Calculated properties

According to RPBE on r2SCAN geometries, Zn impurity in molybdenum monocarbide (MoC) in P-6m2 (rich limits from the elemental reference phases or the onset of spontaneous vacancy formation, neglecting secondary compound phases) (remark: the same calculation in r2SCAN missed its lab check) has a Mo-rich equilibrium activation enthalpy of diffusion via V_C, with its most stable site as the zero of energy of 4.25 eV and a Q (V_C mechanism, equilibrium, C-rich, from the most stable site) of 5.36 eV.

At the PBEsol on r2SCAN geometries level, Ru impurity in hafnium monocarbide (HfC) in Fm-3m (rich limits from the elemental reference phases or the onset of spontaneous vacancy formation, neglecting secondary compound phases) (remark: the same calculation in r2SCAN missed its lab check) shows a Hf-rich equilibrium activation enthalpy of diffusion via V_C, with its most stable site as the zero of energy of 4.35 eV and a Q (V_C mechanism, equilibrium, C-rich, from the most stable site) of 8.01 eV.